Computed values

With r²SCAN, we obtain for the 193Ir Mössbauer spectrum of Ac2IrHg (space group R-3m) an isomer shift (IS) at the Ir site relative to Ir metal of 3.15 mm/s.